According to DFT-HSE06, wurtzite AlN co-doped with Zn (6.25% of cation sites) and Mo (2.08% of cation sites) (0 GPa, Al₄₄Zn₃MoN₄₈ quasirandom supercell, single configuration) has a longitudinal sound speed along c at open circuit of 10.27 km/s.

According to DFT-r2SCAN, ZrO₂ in the tetragonal P42/nmc structure with Y replacing 6.25% of the cations, charge-balanced by vacancies on 1.56% of the O sites (Zr₃₀Y₂O₆₃ SQS supercell, one configuration, matched to the polar phase's (001) plane at -1% biaxial strain, own lowest-energy orientation) (remark: not checked against measurements) has a mean optical permittivity of 4.99.